With r2SCAN+U, we obtain for K2CoI4 (space group No. 4) a magnetic moment of 0.00 Bohr magnetons per atom.

Calculations on CrAs2O7 (space group No. 4) with r2SCAN+U yield a magnetic moment of 0.20 Bohr magnetons per atom.

Calculations on cubic SFRO with r2SCAN+U yield a magnetic moment of 0.30 Bohr magnetons per atom. Measurements on Sr2FeReO6 (double perovskite, I4/m) find a saturation moment per atom of 0.27 μB (4.2 K).

Calculations on NaPbF3 (space group No. 161) with r2SCAN+rVV10 yield a magnetic moment of 0.00 Bohr magnetons per atom.

Calculations on Ba2BiO3I (space group No. 156) with r2SCANh yield a magnetic moment of 0.00 Bohr magnetons per atom.

With r2SCAN+rVV10, we obtain for zircon-type tantalum borate a magnetic moment of 0.00 Bohr magnetons per atom.

Calculations on CaNi2Cd2Zn (space group P6/mmm) with DFT (r2SCAN) yield a magnetic moment of 0.00 Bohr magnetons per atom.

With r2SCAN+rVV10, we obtain for Ni6Ga2C (space group No. 225) a magnetic moment of 0.00 Bohr magnetons per atom.

Calculations on wurtsalt ZnZrN2 (space group No. 156) with hybrid DFT (HSE06) yield a magnetic moment of 0.00 Bohr magnetons per atom.

Calculations on In2SnTe (space group No. 122) with HSE06+D3 yield a magnetic moment of 0.00 Bohr magnetons per atom.

Calculations on Mn2TeO6 (space group No. 149) with r2SCAN+U yield a magnetic moment of 0.89 Bohr magnetons per atom.

With DFT (r2SCAN), we obtain for Na6ZnO4 (space group P63mc) a magnetic moment of 0.00 Bohr magnetons per atom.

With DFT (r2SCAN), we obtain for beta-cristobalite aluminum phosphate (space group No. 216) a magnetic moment of 0.00 Bohr magnetons per atom.

Calculations on FeSbO3 (space group No. 99) with PBE+U yield a magnetic moment of 0.00 Bohr magnetons per atom.

Calculations on La2IrSi2 (space group No. 127) with DFT-PBE yield a magnetic moment of 0.00 Bohr magnetons per atom.

With DFT-PBE, we obtain for ScCoC2H (space group No. 38) a magnetic moment of 0.00 Bohr magnetons per atom.

Calculations on TiRe2Co3P3 (space group No. 38) with DFT (r2SCAN) yield a magnetic moment of 0.22 Bohr magnetons per atom.

With DFT (r2SCAN), we obtain for Ba2FeN3 (space group No. 64) (remark: the magnetic order is undecided) a magnetic moment of 0.50 Bohr magnetons per atom.

Calculations on La2Si2Sb (space group No. 166) with DFT (r2SCAN) yield a magnetic moment of 0.00 Bohr magnetons per atom.

Calculations on In2ZrBr6 (space group No. 14) with r2SCAN+rVV10 yield a magnetic moment of 0.00 Bohr magnetons per atom.

Calculations on NaZnAs (space group No. 187) with DFT (r2SCAN) yield a magnetic moment of 0.00 Bohr magnetons per atom.

Calculations on DyAuAl (space group No. 62) with DFT (r2SCAN) (remark: 4f moments left out) yield a magnetic moment of 0.00 Bohr magnetons per atom.

With r2SCAN+rVV10, we obtain for LiIO3 (space group R-3) a magnetic moment of 0.00 Bohr magnetons per atom.

Calculations on KPbFe2O3F3 (space group No. 26) with r2SCAN+U yield a magnetic moment of 0.00 Bohr magnetons per atom.

With hybrid DFT (HSE06), we obtain for lithium strontium germanate (space group No. 31) a magnetic moment of 0.00 Bohr magnetons per atom.

With r2SCAN+rVV10, we obtain for Ca3Fe2Ir2O12 (space group No. 1) a magnetic moment of 0.21 Bohr magnetons per atom.

With DFT-PBE, we obtain for K5UP4 (space group No. 36) a magnetic moment of 0.08 Bohr magnetons per atom.

With r2SCAN+U, we obtain for LaCeTeF4 (space group No. 186) (remark: the magnetic order is undecided) a magnetic moment of 0.14 Bohr magnetons per atom.

With DFT (r2SCAN), we obtain for BaPdSn3 (space group No. 107) a magnetic moment of 0.00 Bohr magnetons per atom.

Calculations on Zr3Ti2Sb3S (space group No. 193) with DFT (r2SCAN) yield a magnetic moment of 0.00 Bohr magnetons per atom.

Calculations on Co2Ni4B3 (space group No. 140) with DFT (r2SCAN) yield a magnetic moment of 0.00 Bohr magnetons per atom.

With DFT (r2SCAN), we obtain for monazite-type lanthanum chromate(V) a magnetic moment of 0.17 Bohr magnetons per atom.